First-principles data

Compound  Symmetry  Theory  Result
NaAg2F4  I4_1/amd  r²SCAN  electrons per atom (filled shells, Ag 4d) 9.6; band centre from the Fermi level (filled shells, Ag 4d) -2.23 eV; electrons per atom (filled shells, F 2p) 5.7; band centre from the Fermi level (filled shells, F 2p) -3.68 eV
NbPd5  Cmmm  r²SCAN  energy of formation -0.36 eV per atom
C19H10AuClF4NPS  P-1  r²SCAN+rVV10  energy above hull 341 meV/atom; cohesive energy 5.19 eV/atom; density 2.27 g/cm³; formation energy with spin-orbit coupling -0.187 eV/atom
Rb2Os3TaO12  R-3m  r²SCAN  net moment 0.00 μB per atom